Computed values

When HgSrPCl (Pmm2) is calculated with MACE-MPA-0 (machine-learned potential), the ΔE_f is -1.02 eV per atom. We ran PET-OMAD-S (machine-learned potential) on Cu3Li3NAs (Pmmm) and found that its ΔE_f is 0.10 eV per atom. When RuO2 (P42/mnm) is calculated with DFT (PBEsol) (remark: doubtful: it includes the strain energy of another functional's geometry), the ΔE_f is -1.14 eV per atom. Measurements on it find a formation enthalpy of -72.8 kcal/mol (298 K). We ran DFT (PBE) on Ga2VMg (P-43m) and found that its ΔE_f is 0.21 eV per atom. When Al4NiCoRh2 (P4/mmm) is calculated with PET-OMat-S (machine-learned potential), the ΔE_f is -0.82 eV per atom. We ran SevenNet-0+D3(BJ) (machine-learned potential) on ordered YGa0.5Al0.5O3 (R3) and found that its ΔE_f is -3.11 eV per atom. When Pd2MnBa (P4/mmm) is calculated with DFT (PBEsol), the ΔE_f is -0.07 eV per atom. We ran DFT (r2SCAN) on YScInN3 (P3m1) and found that its ΔE_f is -1.33 eV per atom. When Sc3Y2N5 (I4/mmm) is calculated with PET-OMat-S (machine-learned potential), the ΔE_f is -1.84 eV per atom. We ran DFT-LDA on AgAu2Sn (F-43m) and found that its ΔE_f is -0.03 eV per atom. We ran PBE+D3 on 3C-SiC (F-43m) and found that its ΔE_f is -0.27 eV per atom. In experiments on SiC (F-43m), the formation enthalpy is -66.9 kJ/mol, or -0.347 eV/atom (3C, 300 K). We ran DFT (r2SCAN) on Al2PtCo (P4/mmm) (remark: doubtful: it includes the strain energy of another functional's geometry) and found that its ΔE_f is -0.78 eV per atom. When Sr2OCl2 (Cmmm) is calculated with SevenNet-0 (machine-learned potential), the ΔE_f is -2.51 eV per atom. When Bi4AlCdSr2 (I-4m2) is calculated with LAK (remark: doubtful: it includes the strain energy of another functional's geometry), the ΔE_f is -0.34 eV per atom. We ran DFT (r2SCAN) on CaF2 (Pmc21) and found that its ΔE_f is -4.06 eV per atom. Experiment gives CaF2 (Fm-3m) a formation enthalpy of -1220 kJ/mol (298 K). When YAlSi (Cmcm) is calculated with vdW-DF-C09 (remark: doubtful: it includes the strain energy of another functional's geometry), the ΔE_f is -0.71 eV per atom.